Computed values

ZnO, (Ag_{Zn}–Ga_{Zn}) defect complex by r2SCAN meta-GGA => association energy ((Ag_{Zn}–Ga_{Zn})⁺¹ from Ag_{Zn}⁰ + Ga_{Zn}⁺¹, positive means attraction) 0.18 eV, association energy ((Ag_{Zn}–Ga_{Zn})⁰ from Ag_{Zn}⁻¹ + Ga_{Zn}⁺¹, positive means attraction) 0.54 eV
C [Fd-3m], N on C's site next to O on C's site by r2SCAN meta-GGA => association energy ((N_{C}–O_{C})⁺¹ from N_{C}⁺¹ + O_{C}⁰, positive means attraction) 3.08 eV, association energy ((N_{C}–O_{C})⁰ from N_{C}⁰ + O_{C}⁰, positive means attraction) 4.07 eV, association energy ((N_{C}–O_{C})⁻¹ from N_{C}⁰ + O_{C}⁻¹, positive means attraction) 3.82 eV
monoclinic ZrO2 [P21/c], (Sc_{Zr}–Si_{Zr}) defect complex by HSE06 hybrid DFT (remark: the host may rearrange around Sc_Zr–Si_Zr(+1)) => association energy ((Sc_{Zr}–Si_{Zr})⁺¹ from Sc_{Zr}⁰ + Si_{Zr}⁺¹, positive means attraction) 0.30 eV
InGaZnO4 [P2/m], (Sn_{Ga}–V_{In}) defect complex, ordered alloy structure by HSE06 hybrid DFT (remark: Sn_Ga–v_In(-1) can rearrange into a lower defect; Sn_Ga–v_In can rearrange into a lower defect) => association energy ((Sn_{Ga}–V_{In})⁻¹ from Sn_{Ga}⁺¹ + V_{In}⁻², positive means attraction) 0.69 eV